Computed values

Task: estimate the r2SCAN+rVV10 result for the reaction O-H* + Ta(NMe2)5 → O-Ta(NMe2)4* + HNMe2 (Ta(NMe2)5 = pentakis(dimethylamido)tantalum) on model ruthenium native oxide, disordered RuO$_2$ on Ru(0001), OH density 3.8 per nm² (cell footprint 1.57 nm²) (remark: a structure isn't fully relaxed; one patch of a glass that a learned potential made).
Answer: Bader atomic charge of the H atom taking part in the reaction, at the transition state 0.57 e, Bader atomic charge of the Ta atom taking part in the reaction, at the transition state 2.73 e and Bader atomic charge of the N atom taking part in the reaction, at the transition state -1.21 e

Q: What does r2SCAN+rVV10 give for the reaction N-H* + Al(iBu)3 → N-Al(iBu)2* + isobutane (Al(iBu)3 = triisobutylaluminium) on a-Si$_3$N$_4$ surface bearing 4.3 NH$_2$ groups and 4.3 NH groups per nm² (cell footprint 2.33 nm²) (remark: one patch of a glass that a learned potential made; the slab has a lower form)?
A: The Bader atomic charge of the H atom taking part in the reaction, at the transition state is 0.49 e and the Bader atomic charge of the Al atom taking part in the reaction, at the transition state is 2.40 e.

Task: estimate the r2SCAN+rVV10 result for the reaction [C3H2N2]H* + Hf(NMe2)4 → [C3H2N2]Hf(NMe2)3* + HNMe2 (Hf(NMe2)4 = tetrakis(dimethylamido)hafnium) at a full inhibitor layer of imidazole (bound by imidazole → C3H3N2* + ½ H2; 6.1 per nm²) on bare W(110) (1.48 nm² cell).
Answer: Bader atomic charge of the H atom taking part in the reaction, at the transition state 0.41 e and Bader atomic charge of the Hf atom taking part in the reaction, at the transition state 2.43 e

Task: estimate the r2SCAN+rVV10 result for the reaction N-H* + Hf(NEtMe)4 → N-Hf(NEtMe)3* + HNEtMe (Hf(NEtMe)4 = tetrakis(ethylmethylamido)hafnium) on α-cristobalite SiO$_2$(101) surface with 4.9 NH$_2$ groups per nm² (cell footprint 1.63 nm²) (remark: the slab has a lower form; the surface is metastable, as it has a lower form).
Answer: Bader atomic charge of the H atom taking part in the reaction, at the transition state 0.48 e and Bader atomic charge of the Hf atom taking part in the reaction, at the transition state 2.45 e

Task: estimate the r2SCAN+rVV10 result for the reaction O-H* + MoO2Cl2 → O-MoO2Cl* + HCl at a full inhibitor layer of 3-hexyne (bound by hexyne + H* → C6H11*; 2.7 per nm²), less one molecule per cell, on amorphous WO$_3$ with an OH density of 4.1 nm⁻², as a model of native W oxide (cell footprint 1.46 nm²) (remark: one patch of a glass that a learned potential made).
Answer: Bader atomic charge of the H atom taking part in the reaction, at the transition state 0.52 e, Bader atomic charge of the Mo atom taking part in the reaction, at the transition state 2.56 e and Bader atomic charge of the Cl atom taking part in the reaction, at the transition state -0.55 e

Task: estimate the r2SCAN+rVV10 result for the reaction O-H* + HfCl4 → O-HfCl3* + HCl at a full inhibitor layer of aniline (bound by aniline + OH* → C6H6N* + H2O; 4.6 per nm²), less one molecule per cell, on OH-covered m-HfO$_2$($\bar{1}$11) (terminal hydroxyls: 2.3 nm⁻², bridging hydroxyls: 2.3 nm⁻²) (cell footprint 1.31 nm²).
Answer: Bader atomic charge of the H atom taking part in the reaction, at the transition state 0.39 e, Bader atomic charge of the Hf atom taking part in the reaction, at the transition state 2.54 e and Bader atomic charge of the Cl atom taking part in the reaction, at the transition state -0.38 e

Q: What does r2SCAN+rVV10 give for the reaction O-H* + MoCl5 → O-MoCl4* + HCl on hydroxylated rutile SnO2(110), with 4.7 terminal OH and 4.7 bridging OH per nm² (1.29 nm² cell) (remark: other bonds change too; sensitive to the slab's thickness; the saddle may be that of another motion)?
A: The Bader atomic charge of the H atom taking part in the reaction, at the transition state is 0.41 e, the Bader atomic charge of the Mo atom taking part in the reaction, at the transition state is 2.23 e and the Bader atomic charge of the Cl atom taking part in the reaction, at the transition state is -0.46 e.